First-principles data

crystal & case & theory & remark & shortest bond length N-Si [Å] & longest bond length N-Si [Å] & bond length N-Si (to the adsorbate) [Å] \\
\hline
β-Si3N4(0001) with 6.0 NH2 and 6.0 NH per nm² & surface N atom (bonded to 2 Si, and to Si of the adsorbate; 1.3 Å below the adsorbate-free surface's top heavy atom) beside the adsorbed product of the step N-H* + N-SiH(NMe2)2* → (N)2SiH(NMe2)* + HNMe2 (earlier: SiH(NMe2)3 binds at N-H and loses NMe2 as HNMe2), coverage 0.67 per nm² & r2SCAN+rVV10 & the product may have lower forms & 1.74 & 1.75 & 1.78 \\